Calculated properties

HSE predicts that BaAg2Zn2 (I4/mmm) has a theoretical VBM–CBM gap of 0.00 eV.
r²SCAN gives a neutral C-on-N antisite in Ta2CN (P-6m2) (32-atom cell, from the pure elements) a defect formation enthalpy ΔHf of 2.05 eV.
r²SCAN gives the (100) surface of UCoP2 (P4/nmm) (5.5 Å film) (remark: doubtful: the cell isn't fully relaxed) a WF of 3.85 eV.
GGA-PBEsol predicts that a neutral V_Br center (site 1 of 2) in NiSc₇Br₁₂ (R3̄, no. 148) (periodic cell with 40 atoms) (remark: doubtful: the moment doesn't fit the electron count, so bands are partly filled on this k-mesh) has a theoretical largest energy gap near the Fermi level of 0.207 eV and a theoretical E_LUMO − E_HOMO of 0.000 eV.
HSE06+D3(BJ) predicts that a sheet of ZrTe2 (P63mc) (1 layer) has a theoretical VBM–CBM gap of 0.00 eV.
SG4 gives the (001) surface plane of WNb₂ (I4/mmm, no. 139) (film 9.7 angstroms in thickness) a density of electronic states g(E) within roughly 0.2 eV on either side of the Fermi level of 1.314 states/eV per atom.
HSE gives Al₃La₃Si (Imm2, no. 44) a theoretical VBM–CBM gap of 0.00 eV.
rVV10 predicts that a two-dimensional crystal of RhBiBr₆ (C2, no. 5) (2-layer stack) has an electron effective mass m* of 3.51 m_e.